Calculated properties

At the harmonic transition-state theory on optB88-vdW//rev-vdW-DF2 level, HCOOH* → HCOO* + H* on Mo(321) already carrying 9.0 × 10¹⁴ CO/cm² (A = 1.11 nm²) (remark: the same calculation in rev-vdW-DF2 missed its lab check on clean surfaces' barriers; the surface itself rearranges; the layer has a lower arrangement that the search missed; the search may have missed a lower arrangement of the layer) shows a log10 of the forward rate constant in s⁻¹ (200 °C) of 5.3, a log10 of the forward rate constant in s⁻¹ (300 °C) of 6.6 and a log10 of the forward rate constant in s⁻¹ (400 °C) of 7.6.

At the harmonic transition-state theory on r²SCAN+rVV10//rev-vdW-DF2 level, RhCl(PF₃)₂* → Rh(PF₃)₂* + Cl* on Rh(211) already carrying 11.2 × 10¹⁴ B adatoms/cm² (A = 1.78 nm²) (remark: the same calculation in rev-vdW-DF2 missed its lab check on clean surfaces' barriers; the surface itself rearranges; a bond is so stretched that an adsorbate may be little more than its pieces; it may split as it lands; only an estimate, as no saddle converged; the slab's lower magnetic state isn't used; may be too fast, as any rise to the separated fragments isn't counted) shows a log10 of the forward rate constant in s⁻¹ (200 °C) of 10.2, a log10 of the forward rate constant in s⁻¹ (300 °C) of 10.6 and a log10 of the forward rate constant in s⁻¹ (400 °C) of 10.9.